Computed values

Formula  System  Method  Remark  Final-state contribution to the Ti 2p3/2 core-level shift relative to Ti bonded to 4 Cl in gas-phase TiCl4 [eV]
hydroxylated (0001) surface of α-Al2O3 with a bridging OH density of 15.3 nm⁻²  Ti atom (in Cl2Ti; bonded to 2 Cl, and to 3 O of the surface) of the adsorbed product of the step O-H* + O-TiCl3* → (O)2TiCl2* + HCl (earlier: TiCl4 binds at O-H and loses Cl as HCl), adsorbed at an areal density of 0.73/nm²  r²SCAN ΔSCF on r²SCAN+rVV10 geometries  not checked against measurements; the product may have lower forms; less sure, as electrons probably drifted into a level that the hole pulls down; less sure for a transition metal in a compound  -1.03